DFT results

| formula | symmetry | system | method | remark | result |
|---|---|---|---|---|---|
| NaO4SiYb | Pnma, orthorhombic | - | DFT (r2SCAN) | the magnetic order is undecided | largest local moment 0.95 Bohr magnetons; saturation magnetisation μ_0M_s 0.13 T; energy of the lowest non-ferromagnetic order relative to the ferromagnetic state 0.0 meV per magnetic atom |
| As2CuSb | I-42d, tetragonal | - | r2SCAN+rVV10 | - | V/N 24 Å^3/atom |
| O6TiZr2 | P21/c, monoclinic | - | DFT (r2SCAN) | - | V/N 11 Å^3/atom |
| Al2As4BeGe2 | C2, monoclinic | - | r2SCAN+rVV10 | - | computed energy band gap 0.7 eV |
| Cu2O4Pt | C2/m, monoclinic | - | r2SCAN+U | - | V/N 11 Å^3/atom |
| As4BaGa2La2 | C2/c, monoclinic | - | DFT (r2SCAN) | - | computed min. direct gap 0.41 eV |
| Au3C3La | P-1, triclinic | - | DFT (r2SCAN) | - | V/N 17 Å^3/atom |
| GePbS8Sn6 | R3, rhombohedral | without spin polarization | r2SCAN+rVV10 | - | formation energy per atom -0.5 eV/atom |
| Li3O | Pmmn, orthorhombic | without spin polarization | DFT (r2SCAN) | - | V/N 11 Å^3/atom |
| CoMn2O6W | P-1, triclinic | - | r2SCAN+U | - | formation energy per atom -2.0 eV/atom |
| CrGa6Ti11 | P-31m, trigonal | - | DFT (r2SCAN) | - | computed energy band gap 0.0 eV |
| In2PtSe5 | I41, tetragonal | - | r2SCAN+rVV10 | - | V/N 26 Å^3/atom |
| CY9 | Cmcm, orthorhombic | - | DFT (r2SCAN) | - | crystal density 4.41 g/cm3; formation energy with respect to competing phases 23 meV atom⁻¹; cohesive energy per atom 4.57 eV/atom; D(EF) 0.67 per eV per atom |
| F7ScSn | Imma, orthorhombic | - | DFT (r2SCAN) | - | computed energy band gap 6.1 eV |
| Bi6NaZn | P21/m, monoclinic | - | r2SCAN+rVV10 | - | formation energy per atom -0.1 eV/atom |
| HfPZn | P3, trigonal | - | r2SCAN+rVV10 | - | formation energy per atom -0.9 eV/atom |
| Li3Cu2Mg2Cr3O10 | C2/m | - | r2SCAN+U | - | magnetic moment per atom 0.0 μB/atom |
| Fe2TaSi | Fm-3m | double counting: fixed, bands: pbesol, kelvin: 600 | PBEsol+DMFT at 600 K with a fixed double counting | - | minimum of the magnetic-ion character at the VBM and at the CBM (DMFT, 0 if gapless or if the gap is set by a wide band) 0.00 % |
| Cu2FNbO4 | C2, monoclinic | - | DFT (r2SCAN) | - | computed min. direct gap 0.88 eV |
| ordered Hg0.5Zn0.5As | P42/m, tetragonal | - | DFT (r2SCAN) | - | crystal density 6.36 g/cm3; formation energy with respect to competing phases 129 meV atom⁻¹; cohesive energy per atom 1.96 eV/atom |
| MnO3Y | P63cm, hexagonal | double counting: following, bands: pbesol, kelvin: 600 | PBEsol+DMFT at 600 K with no U on the anions | - | minimum of the magnetic-ion character at the VBM and at the CBM (DMFT, 0 if gapless or if the gap is set by a wide band) 55 % |
| AgO5PTi | Pnna, orthorhombic | without spin polarization | r2SCAN+rVV10 | - | V/N 13 Å^3/atom |
| AlMn2Si3Sn3 | I4mm, tetragonal | double counting: fixed, bands: pbesol, kelvin: 600 | PBEsol+DMFT at 600 K with a fixed double counting, paramagnetic | - | DMFT bandgap Eg in the PM phase 0.0 eV; DFT+DMFT mass enhancement factor 1.16; linear specific-heat coefficient γ (DMFT, per f.u.) 11.5 mJ/(mol K²); local magnetic moment at long times in dynamical mean-field theory 0.21 Bohr magnetons; largest equal-time local moment along one axis in DMFT 1.79 Bohr magnetons |
| Lu2ReRu9Sn5Ta3 | I-4m2, tetragonal | - | DFT (r2SCAN) | - | formation energy per atom -0.5 eV/atom |